- Pt5Sn (R32): r²SCAN CIE 1976 lightness 82, colour parameter a* 1, b* (CIELAB color) 6, CIE 1976 a,b chroma 6
- RbCuC<sub>2</sub> (P4<sub>2</sub>/mmc): r2SCAN + spin-orbit coupling SOC-induced valence-band spin splitting 0.00 meV, VB spin-splitting coefficient α 0.00 eV Å, conduction-band spin splitting Δ<sub>c</sub> 0.00 meV, k-linear conduction-band spin-splitting coefficient 0.00 eV Å
- K<sub>2</sub>AuPuO<sub>6</sub> (I4/mmm): r²SCAN ΔE to next VB (same spin) 0.05 eV
- Cs<sub>3</sub>KNa<sub>2</sub>Bi<sub>2</sub> (P3m1): r2SCAN+rVV10 electron effective mass in the ab plane 0.13 mₑ, c-axis electron effective mass 0.20 mₑ